Simulation summary

orthorhombic GaLiSSe [I2₁2₁2₁, orthorhombic], (010) in-plane biaxial strain of -3%, no out-of-plane cell relaxation
functional: hybrid DFT (HSE06)
calculated band gap: 3.86 eV